First-principles data

- Hg2GeSiP4 (I-4): LDA volume 21.1 Å³/atom
- Cd₂Hg₃STe₄ (Cm): PBEsol volume 32.5 Å³/atom